{"formula": "reactant complex of the gas-phase ligand exchange Ir(acac)(CO)2 + Al(CH3)3 → Ir(CH3)(CO)2 + Al(acac)(CH3)2", "case": "singlet; acac: acetylacetonate", "xc": "r2SCAN-D4//ωB97X-D3(BJ)", "remark": "not checked against measurements", "H_rel (298 K, separated reactants as zero) [kJ/mol]": -47.3}
{"formula": "product complex of the gas-phase ligand exchange Cu(acac)2 + AlCl3 → Cu(acac)Cl + Al(acac)Cl2", "case": "doublet; acac: acetylacetonate", "xc": "PBE0-D3(BJ)//ωB97X-D3(BJ)", "remark": "not checked against measurements", "H_rel (298 K, separated reactants as zero) [kJ/mol]": -176.6}
{"formula": "gas-phase GeCl4 + Al(C2H5)3 ligand-exchange product complex before dissociation into GeCl3CH2CH3 and Al(C2H5)2Cl", "case": "multiplicity: singlet", "xc": "ωB97M-V//ωB97X-D3(BJ)", "remark": "not checked against measurements", "H_rel (298 K, separated reactants as zero) [kJ/mol]": -182.0}
{"formula": "an intermediate of the gas-phase ligand exchange WO2Cl2 + BH3 → WH(O)2Cl + BH2Cl", "case": "singlet, with both the old and the new bonds", "xc": "PBE0-D3(BJ)//ωB97X-D3(BJ)", "remark": "not checked against measurements", "H_rel (298 K, separated reactants as zero) [kJ/mol]": -56.9}
{"formula": "reactant complex of the gas-phase oxidative addition Ru(PhEt) + CH3OH → RuH(CH3O)(PhEt)", "case": "triplet; PhEt: ethylbenzene", "xc": "PBE0-D3(BJ)//ωB97X-D3(BJ) (ωB97X-V for some structures)", "remark": "not checked against measurements", "H_rel (298 K, separated reactants as zero) [kJ/mol]": -56.0}
{"formula": "the reactant complex of the gas-phase oxidative addition Mo(CH2CHCH2)Cp(CO) + SiH4 → MoH(CH2CHCH2)(SiH3)Cp(CO)", "case": "singlet", "xc": "PW6B95-D3(BJ)//ωB97X-D3(BJ)", "remark": "not checked against measurements", "H_rel (298 K, separated reactants as zero) [kJ/mol]": -7.3}
{"formula": "product complex of the gas-phase reaction Hf(CH3O)3Cp + Si(OH)(NH2)3 → Hf(OSi(NH2)3)(CH3O)2Cp + CH3OH", "case": "singlet; second reactant: a molecular model of a silanol on nitride; surface modeled: silicon nitride", "xc": "r2SCAN-D4//ωB97X-D3(BJ)", "remark": "not checked against measurements", "H_rel (298 K, separated reactants as zero) [kJ/mol]": -80.0}
{"formula": "reactant-complex minimum on the gas-phase potential energy surface for the silylation CuCl + Si2Cl6 → Cu(SiCl3) + SiCl4", "case": "multiplicity: singlet", "xc": "PBE0-D3(BJ)//ωB97X-D3(BJ)", "remark": "not checked against measurements", "H_rel (298 K, separated reactants as zero) [kJ/mol]": -84.0}
{"formula": "ligand-transfer intermediate in the gas-phase reaction IrF6 + SiH(CH3)3 → IrHF5 + SiF(CH3)3", "case": "quartet, whose only reacting bonds are the old Ir-F and the new Si-F", "xc": "PBE0-D3(BJ)//ωB97X-D3(BJ)", "remark": "not checked against measurements; strong spin-orbit coupling is left out", "H_rel (298 K, separated reactants as zero) [kJ/mol]": -73.3}
{"formula": "product complex of the gas-phase reaction HfCp2Cl2 + Si(OH)(NH2)3 → Hf(OSi(NH2)3)CpCl2 + CpH", "case": "singlet; second reactant: a molecular model of a silanol on nitride; surface modeled: silicon nitride", "xc": "r2SCAN-D4//ωB97X-D3(BJ)", "remark": "not checked against measurements", "H_rel (298 K, separated reactants as zero) [kJ/mol]": -55.1}
{"formula": "reactant complex of the gas-phase reaction HfCpCl3 + Si(OH)(CH3)(OSiH3)2 → Hf(OSi(CH3)(OSiH3)2)Cl3 + CpH", "case": "singlet; second reactant: a molecular model of a silanol beside a methyl; surface modeled: a low-k organosilicate", "xc": "PBE0-D3(BJ)//ωB97X-D3(BJ)", "remark": "not checked against measurements", "H_rel (298 K, separated reactants as zero) [kJ/mol]": -58.5}
{"formula": "reactant complex for gas-phase oxidative addition of N2H4 to MoCl4 to give Mo(NH2)2Cl4", "case": "spin triplet", "xc": "ωB97M-V//ωB97X-D3(BJ)", "remark": "not checked against measurements", "H_rel (298 K, separated reactants as zero) [kJ/mol]": -118.4}
{"formula": "the product complex of the gas-phase ligand exchange SiF4 + Zn(C2H5)2 → SiF3CH2CH3 + Zn(C2H5)F", "case": "singlet", "xc": "PBE0-D3(BJ)//ωB97X-D3(BJ)", "remark": "not checked against measurements", "H_rel (298 K, separated reactants as zero) [kJ/mol]": -18.6}
{"formula": "an intermediate of the gas-phase ligand exchange WF6 + TiCl4 → WClF5 + TiCl3F", "case": "singlet, with both the old and the new bonds", "xc": "r2SCAN-D4//ωB97X-D3(BJ)", "remark": "not checked against measurements", "H_rel (298 K, separated reactants as zero) [kJ/mol]": 49.0}
{"formula": "product complex that precedes separation into W(OSiH2OSiH2OH)F5 and HF in the vapor-phase WF6 + HOSiH2OSiH2OH reaction", "case": "singlet; path: proton relay through the neighboring OH; second reactant: a molecular model of a pair of neighbouring silanols; surface modeled: silica", "xc": "ωB97M-V//ωB97X-D3(BJ)", "remark": "not checked against measurements", "H_rel (298 K, separated reactants as zero) [kJ/mol]": -51.1}
{"formula": "the reactant complex of the gas-phase abstraction TaI5 + SiCl3 → TaI4 + SiCl3I", "case": "doublet", "xc": "r2SCAN-D4//ωB97X-D3(BJ)", "remark": "not checked against measurements; strong spin-orbit coupling is left out", "H_rel (298 K, separated reactants as zero) [kJ/mol]": -7.3}
{"formula": "reactant complex for gas-phase oxidative addition of H2O to Pt(CH3)2 to give PtH(CH3)2(OH)", "case": "multiplicity: singlet", "xc": "PBE0-D3(BJ)//ωB97X-D3(BJ)", "remark": "not checked against measurements", "H_rel (298 K, separated reactants as zero) [kJ/mol]": -47.8}
{"formula": "an intermediate of the gas-phase ligand exchange ZrF4 + AlI3 → ZrF3I + AlFI2", "case": "singlet, with both the old and the new bonds, off the path", "xc": "r2SCAN-D4//ωB97X-D3(BJ)", "remark": "not checked against measurements", "H_rel (298 K, separated reactants as zero) [kJ/mol]": -107.7}
{"formula": "the product complex of the gas-phase reaction C6H5NH2 + Si(OH)3(Si(OH)3) → SiH(OH)3 + Si(OH)3(NHC6H5)", "case": "singlet; second reactant: a molecular model of an oxygen vacancy, which is an Si-Si bond; surface modeled: silica", "xc": "r2SCAN-D4//ωB97X-D3(BJ)", "remark": "not checked against measurements", "H_rel (298 K, separated reactants as zero) [kJ/mol]": -144.2}
{"formula": "gas-phase WCl6 + AlI3 ligand-exchange product complex before dissociation into WCl5I and AlClI2", "case": "multiplicity: singlet", "xc": "r2SCAN-D4//ωB97X-D3(BJ)", "remark": "not checked against measurements", "H_rel (298 K, separated reactants as zero) [kJ/mol]": -51.9}
{"formula": "gas-phase TiBr4 + Al(C2H5)3 ligand-exchange product complex before dissociation into Ti(C2H5)Br3 and Al(C2H5)2Br", "case": "multiplicity: singlet", "xc": "PW6B95-D3(BJ)//ωB97X-D3(BJ)", "remark": "not checked against measurements", "H_rel (298 K, separated reactants as zero) [kJ/mol]": -97.2}
{"formula": "pre-reaction complex of the gas-phase ligand exchange MoO2Cl2 + BH3 → MoH(O)2Cl + BH2Cl", "case": "multiplicity: singlet", "xc": "PW6B95-D3(BJ)//ωB97X-D3(BJ)", "remark": "not checked against measurements", "H_rel (298 K, separated reactants as zero) [kJ/mol]": -86.4}
{"formula": "pre-reaction complex of the gas-phase ligand exchange PtF6 + Si2H6 → PtHF5 + SiH3SiH2F", "case": "spin triplet", "xc": "r2SCAN-D4//ωB97X-D3(BJ)", "remark": "not checked against measurements; strong spin-orbit coupling is left out", "H_rel (298 K, separated reactants as zero) [kJ/mol]": -181.5}
{"formula": "gas-phase ScBr3 + AlCl3 ligand-exchange product complex before dissociation into ScBr2Cl and AlBrCl2", "case": "multiplicity: singlet", "xc": "PW6B95-D3(BJ)//ωB97X-D3(BJ)", "remark": "not checked against measurements", "H_rel (298 K, separated reactants as zero) [kJ/mol]": -160.2}